First-principles data

MgIn2HfO6 [P-3m1], uniaxially strained by +0.75% along [11-20]
functional: r2SCAN
lowest zone-center optical phonon frequency (negative if imaginary): 66.45 cm⁻¹
average ε∞: 4.349
directionally averaged long-wavelength refractive index: 2.085

SiGeN2O [P21]
functional: PBEsol
lowest zone-center optical phonon frequency (negative if imaginary): 156.7 cm⁻¹
average ε∞: 3.709
directionally averaged long-wavelength refractive index: 1.926

Sc2PBr [P4/mmm], pressure: 8 GPa
functional: PET-MAD-S 1.6 (machine-learned potential)
lowest zone-center optical phonon frequency (negative if imaginary): 87.10 cm⁻¹

PbSiO3 [Pm-3m], in the unit cell of PbGeO3
functional: PET-OMAD-S (machine-learned potential)
lowest zone-center optical phonon frequency (negative if imaginary): -179.7 cm⁻¹

HfZrMo2Si2 [Pmc21]
functional: PET-OMat-S (machine-learned potential)
lowest zone-center optical phonon frequency (negative if imaginary): 107.0 cm⁻¹

orthorhombic perovskite BaTiO3
functional: SevenNet-l3i5 (machine-learned potential)
lowest zone-center optical phonon frequency (negative if imaginary): 13.94 cm⁻¹

MoS2, isolated sheet, +3.6% in-plane biaxial strain
functional: PET-OMat-S (machine-learned potential)
lowest zone-center optical phonon frequency (negative if imaginary): 263.1 cm⁻¹

ordered In0.5Ga0.375Sc0.125N [Pm]
functional: MACE-MPA-0 (machine-learned potential)
lowest zone-center optical phonon frequency (negative if imaginary): 65.73 cm⁻¹